First-principles data

Ca4Ga2As2S3 (space group R3m) by DFT (r2SCAN) => crystal density 3.55 g/cc, decomposition energy (negative if stable) 76 meV per atom, atomisation energy per atom 4.22 eV per atom
NaPd3Sn2 (space group P6mm) by DFT (r2SCAN) => crystal density 7.86 g/cc, decomposition energy (negative if stable) -1 meV per atom, atomisation energy per atom 3.80 eV per atom, density of states at the Fermi level 0.51 per eV per atom; vs experiment: NaPd3Sn2 (CeCo3B2 type, P6/mmm): density 7.8 g/cm³ (directly measured, not X-ray density)
TcAuZn2 (space group P4/mmm) by DFT (r2SCAN) => crystal density 11.95 g/cc, decomposition energy (negative if stable) 152 meV per atom, atomisation energy per atom 3.17 eV per atom, density of states at the Fermi level 0.41 per eV per atom
MnOsB4 (space group P-6m2) by DFT (PBE) => crystal density 9.50 g/cc, decomposition energy (negative if stable) -22 meV per atom, atomisation energy per atom 6.54 eV per atom, density of states at the Fermi level 0.18 per eV per atom
CaMg4B (space group P-3m1) by DFT (PBEsol) => crystal density 1.95 g/cc, density of states at the Fermi level 0.41 per eV per atom
Rb3(N3)F2 (space group C2/m) by DFT (r2SCAN) => crystal density 3.16 g/cc, decomposition energy (negative if stable) 25 meV per atom, atomisation energy per atom 3.80 eV per atom
magnesium zirconate (MgZrO3) (space group R3c) by DFT (r2SCAN) => crystal density 4.73 g/cc, decomposition energy (negative if stable) 48 meV per atom, atomisation energy per atom 6.57 eV per atom
RbY3Zn4Te2 (space group R3m) by DFT (r2SCAN) => crystal density 5.34 g/cc, decomposition energy (negative if stable) 42 meV per atom, atomisation energy per atom 3.25 eV per atom, density of states at the Fermi level 0.36 per eV per atom